Simulation summary

When ordered Zr0.5Ti0.5O2 (#65) ((001)-plane biaxial strain: +1%, cell clamped out of plane) is calculated with DFT-PBEsol, the hole mass (harmonic mean over directions) is 2.136 m_e, the energy relative to the unstrained cell is 2.861 meV/atom and the mean in-plane stress, positive in tension is 4.362 GPa.

When Zn3GeSSe2Te (#6) is calculated with DFT-PBE, the hole mass (harmonic mean over directions) is 0.558 m_e.

When BaPbSn2O6 (#123) is calculated with DFT-PBE (remark: doubtful), the hole mass (harmonic mean over directions) is 1.415 m_e.

We ran DFT-r2SCAN on HfTiO4 (P-4m2) (at 6 GPa) (remark: doubtful) and found that its hole mass (harmonic mean over directions) is 1.179 m_e.

When Sr2BiNbO6 (Amm2) is calculated with DFT-PBEsol (remark: doubtful), the hole mass (harmonic mean over directions) is 1.903 m_e.

We ran DFT (LDA) on Sn2PtS6 (#164) (remark: doubtful) and found that its hole mass (harmonic mean over directions) is 1.544 m_e.

We ran AM05 on Ga2AlBN4 (Cm) and found that its hole mass (harmonic mean over directions) is 0.719 m_e.

When zinc silicon nitride (ZnSiN2) (#156) is calculated with vdW-DF-cx, the hole mass (harmonic mean over directions) is 0.613 m_e, the shear modulus (Hill average) is 92.24 GPa, the Young's modulus (Hill average) is 235.4 GPa, the elastic constant C11 is 312.4 GPa and the elastic constant C12 is 120.2 GPa.